amorphous InGaZnO4 (cooled at 270 K/ps), O atom (bonded to 1 Ga and 3 Zn; 3.23 Å from the defect) at an O vacancy (charge 0; the missing O was bonded to 2 In and 2 Zn; nearest metals In at 1.4 Å, Zn at 2.0 Å, Zn at 2.0 Å, Zn at 3.3 Å and Ga at 3.3 Å)
functional: LAK on r²SCAN geometries
remark: such values missed their lab check; a learned potential made the glass; the structure isn't a minimum in HSE06; includes a lasting rearrangement of the glass
C_Q(¹⁷O): -3.09 MHz